DFT results

According to r2SCAN ΔSCF on r2SCAN+rVV10 geometries, a C atom (bonded to H, N and C; one of 2 alike) of intact adsorbed pyridine on (0001) face of wurtzite-structure ZnO after hydroxylation, carrying 5.6 OH bridges per nm² (adsorbed at a surface density of 0.92 × 10¹⁴ per cm²) (remark: not checked against measurements; the slab has an unscreened polarization field; a bond of the surface opens; less sure, as electrons probably drifted into a level that the hole pulls down) has a core-level C 1s binding-energy shift (relative to C bonded to H, N and C in gaseous pyridine) of -1.56 eV and a final-state (screening) part of the C 1s shift (relative to C bonded to H, N and C in gaseous pyridine) of -1.76 eV.